compound; symmetry; case; method; remark; result
Li3ZrNbTe2O12; P1; -; r²SCANh; -; "calculated electronic band gap Eg with SOC included 3.68 eV; density 5.21 g/cm3; E_compound − E_competing phases 9 meV per atom"
rhombohedral scandium oxyhydroxide (ScO(OH)); R-3m; -; vdW-DF-cx; -; average volume per atom 9.6 Å³/atom
cubic IrPaSn; F-43m; -; r²SCAN; -; "density 12.55 g/cm3; E_compound − E_competing phases 0 meV per atom; cohesion energy 6.35 eV atom⁻¹"
orthorhombic BC2Ta3; Cmcm; hydrogen at an interstitial site; revTPSS; in a cell of 48 atoms; "binding energy of a single interstitial H atom -1.01 eV; relaxation volume Ω_rel of an interstitial hydrogen atom 2.2 Å^3"